Relaxed structures from a DFT study of O on P's site at the In core of the perfect 60° dislocation in InP (F-43m)

They can include metastable forms and reference structures, such as a clean host or a free molecule. Learned potentials proposed many of the starting structures, and made any amorphous part.

The defect in the dipole's cell (In288OP287, charge +1), relaxed in r2SCAN:
576
Lattice="19.6787 -20.5315 -0.9592 23.5939 20.5315 0.4259 0 0 16.707" pbc="T T T"
P 23.934 -3.847 -0.059
In 19.052 -2.975 -0.066
In 26.344 -2.99 -0.052
P 16.712 -3.882 0.04
P 21.71 -7.259 0.125
P 29.092 -7.184 0.138
In 24.116 -6.409 0.092
P 31.578 -3.552 0.099
P 21.493 -17.536 0.21
In 16.721 -16.676 0.234
In 23.959 -16.662 0.204
P 24.129 -14.094 0.223
In 26.578 -13.259 0.229
P 26.64 -10.67 0.192
In 21.772 -9.819 0.199
In 29.076 -9.802 0.216
In 16.909 -6.419 0.207
In 31.519 -6.221 0.194
P 11.419 -0.63 0.238
P 16.926 -14.132 0.336
In 19.331 -13.245 0.258
P 19.37 -10.69 0.26
In 14.626 -9.848 0.397
P 14.553 -7.322 0.408
In 34.191 -2.821 0.376
P 12.243 -10.709 0.535
In 12.063 -3.082 0.456
In 9.829 -6.613 0.644
P 42.141 -0.472 0.587
In 37.498 0.428 0.619
P 34.999 -0.29 0.659
P 37.871 2.967 0.731
P 7.415 -7.336 0.769
P 9.803 -4.127 0.804
In 33.523 3.989 0.77
In 5.359 -2.939 0.933
P 33.471 6.497 0.937
In 35.862 7.316 0.891
P 31.165 3.097 0.958
P 6.039 -0.454 1.143
In 1.321 0.459 1.106
In 31.019 10.684 1.11
In 8.572 0.384 1.165
P 9.207 2.899 1.195
In 28.652 7.366 1.18
P 28.62 9.883 1.21
In 11.793 3.607 1.279
P 11.771 6.256 1.256
P 26.31 6.426 1.303
In 14.186 7.211 1.32
P 14.207 9.831 1.257
P 21.487 9.813 1.342
In 16.641 10.681 1.325
In 23.884 10.692 1.307
P 23.953 13.247 1.347
P 16.724 13.272 1.326
In 26.347 14.148 1.299
P 16.857 2.956 1.444
In 26.443 3.883 1.363
P 19.114 6.393 1.382
In 21.518 7.251 1.369
In 19.176 14.091 1.367
P 19.405 16.654 1.438
P 26.545 16.696 1.396
In 21.866 17.54 1.44
P 14.922 -0.556 1.468
P 24.109 2.96 1.471
In 19.263 3.827 1.473
In 17.263 0.404 1.633
P 22.164 -0.462 1.725
P 29.318 -0.424 1.733
In 24.525 0.427 1.716
P 20.283 -3.849 2.043
In 22.663 -2.989 2.004
P 27.678 -3.807 2.072
In 15.502 -3.005 2.11
In 30.115 -2.903 2.128
In 31.433 0.812 2.069
P 25.372 -7.246 2.192
In 20.489 -6.4 2.207
In 27.794 -6.386 2.21
P 17.868 -17.561 2.318
In 20.31 -16.662 2.29
P 20.506 -14.105 2.341
In 22.929 -13.237 2.31
P 22.985 -10.67 2.288
P 30.276 -10.721 2.317
In 25.408 -9.822 2.272
P 18.111 -7.274 2.296
P 32.73 -7.151 2.305
In 15.806 -13.227 2.441
In 18.191 -9.819 2.355
In 35.194 -6.35 2.437
P 15.808 -10.693 2.475
In 13.364 -6.482 2.51
P 13.223 -3.962 2.52
P 35.376 -3.748 2.479
In 11.051 -9.91 2.642
In 37.912 -2.989 2.566
P 11.016 -7.406 2.712
P 38.569 -0.484 2.704
In 41.021 0.432 2.678
In 6.289 -6.447 2.877
In 8.774 -3.176 2.921
In 34.071 0.693 2.851
P 34.555 3.174 2.93
In 36.947 3.932 2.894
P 6.374 -3.914 3.004
P 37.012 6.454 2.962
In 29.978 4.008 3.101
In 32.28 7.318 3.07
P 2.445 -0.432 3.193
In 4.916 0.456 3.227
P 29.889 6.516 3.219
P 32.234 9.836 3.156
P 9.523 -0.734 3.285
P 5.465 2.989 3.25
In 7.98 3.795 3.278
P 8.099 6.381 3.281
In 10.565 7.186 3.33
In 13.003 10.749 3.33
In 27.445 10.727 3.313
In 13.558 0.258 3.432
P 13.136 2.841 3.39
P 27.687 3.009 3.428
P 15.45 6.373 3.425
In 25.113 7.283 3.397
P 17.86 9.818 3.418
P 25.069 9.83 3.39
In 20.283 10.666 3.432
P 27.484 13.262 3.376
In 22.782 14.11 3.444
In 15.553 3.783 3.501
In 22.897 3.842 3.549
P 22.737 6.396 3.461
In 17.872 7.239 3.462
P 20.364 13.232 3.454
P 23.011 16.666 3.523
In 25.434 17.585 3.497
P 20.518 2.97 3.582
P 18.544 -0.456 3.764
P 25.757 -0.474 3.84
In 20.916 0.426 3.778
In 28.07 0.495 3.779
P 23.933 -3.848 4.118
In 19.053 -2.972 4.111
In 26.343 -2.993 4.126
P 16.712 -3.878 4.217
P 21.712 -7.256 4.302
P 29.088 -7.192 4.316
In 24.117 -6.41 4.269
P 31.572 -3.569 4.276
P 21.481 -17.53 4.375
In 16.798 -16.676 4.449
In 23.951 -16.661 4.375
P 24.126 -14.094 4.398
In 26.576 -13.261 4.404
In 19.344 -13.238 4.439
P 19.378 -10.684 4.438
P 26.638 -10.673 4.368
In 21.778 -9.816 4.377
In 29.074 -9.808 4.393
In 16.91 -6.415 4.384
In 31.513 -6.229 4.373
P 11.42 -0.634 4.415
P 16.947 -14.125 4.515
In 14.628 -9.841 4.576
P 14.554 -7.315 4.586
In 12.063 -3.086 4.631
In 34.191 -2.887 4.589
P 12.249 -10.709 4.712
In 9.829 -6.619 4.819
P 42.136 -0.464 4.762
In 37.477 0.434 4.801
P 7.421 -7.358 4.936
P 35.004 -0.41 4.891
P 9.804 -4.132 4.979
P 37.991 2.955 4.956
In 5.359 -2.942 5.114
In 33.447 4.064 5.089
In 35.866 7.311 5.069
P 31.106 3.151 5.212
P 33.452 6.563 5.166
P 6.037 -0.455 5.322
In 8.569 0.383 5.342
In 1.317 0.465 5.282
In 28.679 7.328 5.331
In 31.033 10.655 5.267
P 9.203 2.899 5.372
P 11.77 6.256 5.432
P 14.206 9.832 5.433
P 28.634 9.853 5.372
In 11.79 3.607 5.455
In 26.474 3.874 5.518
P 26.326 6.416 5.472
In 14.185 7.212 5.496
In 21.521 7.252 5.548
P 21.487 9.814 5.52
In 16.638 10.69 5.495
In 23.886 10.691 5.487
P 23.952 13.248 5.526
P 16.715 13.283 5.492
In 19.169 14.096 5.542
In 26.347 14.149 5.478
P 14.925 -0.553 5.645
P 16.861 2.959 5.622
P 24.13 2.961 5.64
P 19.116 6.396 5.56
P 19.397 16.66 5.612
P 26.544 16.697 5.576
In 21.859 17.547 5.614
In 19.267 3.829 5.654
In 17.266 0.407 5.811
P 22.163 -0.462 5.903
P 29.322 -0.426 5.899
In 24.525 0.426 5.894
P 20.283 -3.848 6.22
P 27.677 -3.808 6.249
In 22.664 -2.989 6.181
In 31.427 0.838 6.211
In 15.503 -3.001 6.287
In 30.115 -2.904 6.303
P 25.373 -7.246 6.37
In 20.49 -6.398 6.384
In 27.794 -6.387 6.388
P 17.921 -17.569 6.528
In 20.343 -16.659 6.483
P 20.518 -14.102 6.522
In 22.937 -13.234 6.49
P 22.989 -10.668 6.467
P 30.273 -10.726 6.495
In 18.193 -9.818 6.531
In 25.411 -9.822 6.45
P 18.111 -7.273 6.473
P 32.727 -7.161 6.484
In 15.811 -13.228 6.614
In 35.197 -6.384 6.63
P 15.81 -10.693 6.651
In 13.366 -6.476 6.688
P 13.224 -3.957 6.698
P 35.384 -3.801 6.684
In 37.906 -2.994 6.747
In 11.056 -9.906 6.817
P 11.02 -7.402 6.889
P 38.567 -0.487 6.88
In 41.019 0.431 6.858
In 6.298 -6.466 7.048
In 34.052 0.691 7.02
In 8.776 -3.178 7.096
In 36.942 3.928 7.054
P 37.018 6.451 7.14
P 6.379 -3.928 7.178
P 34.548 3.174 7.184
In 29.933 4.033 7.324
In 32.268 7.365 7.278
P 2.438 -0.427 7.37
In 4.911 0.46 7.403
P 5.453 2.993 7.427
P 29.883 6.539 7.414
P 32.23 9.874 7.353
P 9.523 -0.736 7.46
In 7.972 3.794 7.454
P 8.095 6.38 7.458
In 10.562 7.183 7.508
In 12.999 10.743 7.508
In 27.459 10.713 7.476
P 27.49 13.25 7.546
In 13.557 0.259 7.608
P 13.136 2.842 7.566
P 27.663 3.005 7.622
P 15.45 6.375 7.601
P 22.747 6.395 7.636
In 17.87 7.245 7.636
In 25.127 7.274 7.569
P 17.855 9.827 7.593
P 25.079 9.823 7.562
In 20.279 10.67 7.607
P 20.359 13.237 7.629
In 22.778 14.115 7.619
In 15.553 3.785 7.677
In 22.918 3.84 7.723
P 23.004 16.673 7.698
In 25.428 17.59 7.672
P 20.534 2.973 7.758
P 18.549 -0.453 7.943
In 28.076 0.492 7.948
P 25.762 -0.475 8.016
In 20.921 0.428 7.958
P 23.933 -3.848 8.295
In 19.055 -2.97 8.288
In 26.343 -2.994 8.302
In 24.117 -6.41 8.446
P 16.714 -3.877 8.394
P 26.638 -10.673 8.547
P 21.712 -7.256 8.478
P 29.088 -7.192 8.493
In 31.513 -6.229 8.549
P 31.573 -3.57 8.452
P 21.484 -17.531 8.577
In 16.798 -16.677 8.628
In 23.952 -16.661 8.563
P 24.127 -14.094 8.58
In 26.576 -13.261 8.584
In 19.346 -13.238 8.616
P 19.379 -10.684 8.615
In 21.779 -9.816 8.554
In 29.074 -9.808 8.571
In 16.912 -6.413 8.561
P 11.419 -0.631 8.591
P 16.949 -14.125 8.69
In 14.63 -9.84 8.75
P 14.556 -7.314 8.763
In 12.064 -3.083 8.809
In 34.193 -2.891 8.768
P 12.251 -10.709 8.888
P 42.131 -0.463 8.945
In 9.83 -6.615 8.995
In 37.476 0.433 8.974
P 7.422 -7.354 9.125
P 35.006 -0.413 9.06
P 37.991 2.955 9.126
P 9.805 -4.129 9.157
In 35.868 7.312 9.241
In 5.36 -2.942 9.281
In 33.45 4.067 9.326
P 31.103 3.169 9.414
P 33.454 6.567 9.358
P 6.037 -0.455 9.493
In 8.569 0.383 9.516
In 1.313 0.465 9.463
P 9.203 2.899 9.546
In 28.674 7.347 9.517
In 31.034 10.659 9.47
In 11.79 3.607 9.631
P 11.769 6.256 9.609
P 14.205 9.83 9.612
P 28.631 9.868 9.557
In 26.349 14.145 9.645
In 26.481 3.875 9.719
P 19.116 6.397 9.732
P 26.328 6.417 9.657
In 14.184 7.211 9.674
In 21.522 7.252 9.718
P 21.488 9.814 9.691
In 16.639 10.684 9.681
In 23.888 10.69 9.654
P 23.954 13.247 9.695
P 16.717 13.274 9.688
In 19.169 14.095 9.722
P 26.545 16.694 9.744
P 14.924 -0.553 9.822
P 16.861 2.959 9.796
P 24.136 2.962 9.829
In 19.268 3.83 9.823
P 19.395 16.659 9.793
In 21.857 17.547 9.795
In 17.265 0.407 9.986
P 22.174 -0.458 10.083
P 29.324 -0.426 10.075
In 24.54 0.427 10.076
P 20.285 -3.847 10.397
P 27.679 -3.807 10.426
In 22.666 -2.987 10.358
In 31.431 0.839 10.361
P 25.372 -7.247 10.547
In 15.503 -3.002 10.464
In 30.117 -2.902 10.478
P 22.985 -10.67 10.646
In 25.408 -9.822 10.628
P 18.112 -7.273 10.65
In 20.491 -6.398 10.561
In 27.794 -6.386 10.564
P 17.875 -17.564 10.735
In 20.315 -16.662 10.675
P 20.508 -14.106 10.704
In 22.931 -13.237 10.669
P 30.275 -10.723 10.673
In 18.193 -9.819 10.706
P 32.728 -7.156 10.662
In 15.809 -13.228 10.785
P 15.81 -10.694 10.827
In 35.195 -6.368 10.817
In 13.366 -6.477 10.865
P 13.224 -3.958 10.876
P 35.376 -3.775 10.883
In 37.905 -2.993 10.927
In 11.054 -9.903 10.989
In 41.011 0.432 11.041
P 11.018 -7.4 11.066
P 38.558 -0.485 11.061
In 6.29 -6.447 11.223
In 34.048 0.677 11.184
In 36.943 3.924 11.217
In 8.775 -3.175 11.272
P 37.017 6.448 11.314
P 6.375 -3.913 11.353
P 34.557 3.157 11.425
P 2.445 -0.433 11.543
In 29.963 4.06 11.522
In 32.285 7.33 11.483
P 32.238 9.848 11.548
P 9.523 -0.733 11.636
In 4.916 0.456 11.577
P 5.465 2.989 11.605
In 7.98 3.794 11.631
P 8.098 6.381 11.636
P 29.882 6.56 11.602
P 13.136 2.843 11.742
In 10.564 7.185 11.685
In 25.116 7.281 11.742
P 25.071 9.829 11.738
In 13.001 10.746 11.686
In 27.448 10.725 11.654
P 27.485 13.26 11.722
In 13.557 0.26 11.784
P 27.696 3.017 11.824
P 15.45 6.373 11.778
P 22.739 6.396 11.81
In 17.872 7.239 11.812
P 17.86 9.818 11.771
In 20.283 10.666 11.782
P 20.364 13.232 11.804
In 22.783 14.109 11.792
In 25.434 17.584 11.845
P 20.522 2.97 11.932
In 15.553 3.784 11.852
In 22.901 3.842 11.895
P 23.011 16.666 11.87
P 18.546 -0.455 12.118
In 20.918 0.426 12.132
In 28.108 0.504 12.139
P 25.788 -0.464 12.202
P 23.937 -3.845 12.472
In 19.054 -2.972 12.465
In 26.346 -2.989 12.477
In 24.117 -6.408 12.623
P 16.713 -3.879 12.571
P 31.574 -3.559 12.632
P 21.494 -17.537 12.745
In 23.96 -16.662 12.735
P 26.639 -10.671 12.723
In 21.773 -9.819 12.732
In 29.075 -9.804 12.748
P 21.711 -7.258 12.656
P 29.09 -7.187 12.67
In 16.912 -6.415 12.738
In 31.516 -6.223 12.726
In 16.729 -16.681 12.838
P 24.129 -14.095 12.755
In 26.578 -13.26 12.76
In 19.332 -13.245 12.797
P 19.371 -10.69 12.793
P 11.419 -0.63 12.767
P 16.928 -14.134 12.87
In 14.633 -9.839 12.926
P 14.555 -7.314 12.94
In 12.063 -3.082 12.985
In 34.185 -2.853 12.97
P 12.25 -10.694 13.064
P 42.142 -0.472 13.114
In 9.829 -6.612 13.172
In 37.46 0.424 13.152
P 7.416 -7.335 13.295
P 9.804 -4.127 13.333
P 34.973 -0.33 13.29
P 37.882 2.956 13.348
In 35.878 7.336 13.408
In 5.359 -2.939 13.462
In 1.321 0.459 13.637
P 31.149 3.26 13.644
In 33.541 4.027 13.608
P 33.487 6.532 13.58
In 31.02 10.684 13.631
P 6.039 -0.453 13.671
In 8.571 0.384 13.694
P 9.207 2.899 13.724
In 28.655 7.36 13.696
P 28.622 9.88 13.733
In 11.792 3.607 13.808
P 11.771 6.256 13.786
P 26.313 6.424 13.831
P 14.207 9.83 13.788
In 23.885 10.691 13.833
In 26.348 14.148 13.825
In 26.45 3.882 13.885
P 19.115 6.394 13.911
In 14.186 7.211 13.85
In 21.519 7.251 13.896
P 21.487 9.813 13.87
In 16.642 10.679 13.855
P 23.953 13.247 13.874
P 16.724 13.268 13.86
In 19.175 14.09 13.897
P 26.545 16.696 13.923
P 14.923 -0.554 13.998
P 16.858 2.958 13.973
P 24.114 2.959 13.998
In 19.264 3.827 14.001
P 19.405 16.653 13.964
In 21.866 17.54 13.968
In 17.264 0.406 14.163
In 24.529 0.426 14.246
P 22.166 -0.464 14.255
P 29.38 -0.392 14.28
In 22.661 -2.992 14.534
P 20.281 -3.855 14.573
P 27.687 -3.789 14.603
In 15.503 -3.002 14.641
In 31.413 0.968 14.642
P 25.377 -7.24 14.723
In 20.482 -6.408 14.737
In 27.799 -6.374 14.74
In 30.129 -2.89 14.662
In 20.33 -16.662 14.836
In 22.934 -13.235 14.843
P 22.988 -10.668 14.821
P 30.276 -10.722 14.849
In 25.411 -9.817 14.804
P 18.103 -7.29 14.826
P 32.73 -7.155 14.837
P 17.9 -17.578 14.883
P 20.512 -14.106 14.876
In 18.172 -9.839 14.884
In 15.769 -13.274 14.966
P 15.785 -10.729 15.004
In 13.366 -6.474 15.042
In 35.198 -6.376 14.984
P 35.396 -3.787 15.038
P 13.223 -3.956 15.052
In 37.923 -2.997 15.099
In 11.055 -9.897 15.17
P 11.019 -7.395 15.243
P 38.573 -0.491 15.226
In 41.024 0.418 15.208
In 6.289 -6.447 15.404
In 34.057 0.931 15.381
In 36.693 3.874 15.406
P 6.375 -3.914 15.532
In 8.775 -3.175 15.45
O 34.518 3.216 15.493
P 36.946 6.397 15.49
In 32.257 7.397 15.632
P 2.446 -0.434 15.722
In 29.886 4.094 15.706
P 32.225 9.897 15.708
P 9.523 -0.733 15.814
In 4.917 0.457 15.756
P 5.466 2.99 15.781
In 7.981 3.795 15.808
P 8.099 6.381 15.812
P 29.866 6.589 15.783
In 27.445 10.727 15.836
P 13.136 2.842 15.919
In 10.565 7.186 15.862
In 25.111 7.283 15.924
P 17.86 9.818 15.949
P 25.069 9.831 15.917
In 13.002 10.746 15.862
P 27.483 13.261 15.902
In 13.558 0.259 15.961
P 27.645 3.015 15.986
In 15.553 3.784 16.03
P 15.45 6.373 15.955
P 22.735 6.396 15.989
In 17.872 7.239 15.991
In 20.282 10.665 15.96
P 20.365 13.231 15.983
In 22.783 14.109 15.972
P 23.011 16.665 16.05
In 25.434 17.584 16.025
P 20.519 2.969 16.109
In 22.897 3.842 16.074
P 18.544 -0.457 16.294
In 20.916 0.425 16.307
In 28.081 0.504 16.314
P 25.768 -0.468 16.37
